DFT results

## Au3AgO2 in R-3m, +1.5% biaxial strain in (0001), no Poisson relaxation
DFT-PBEsol results
remark: doubtful
CBM effective mass: 0.79 mₑ

## ordered In0.5Al0.5N in Cm, uniaxial strain ε = -3% along [100]
DFT (LDA) results
CBM effective mass: 0.19 mₑ

## Ag6SiCrO8 in R3, using the Ag6SiMoO8 cell parameters
DFT-PBE results
remark: doubtful
CBM effective mass: 0.75 mₑ

## AgLiP2S6 in C2, -1.5% biaxial strain in (010), no Poisson relaxation
PW91 results
CBM effective mass: 1.46 mₑ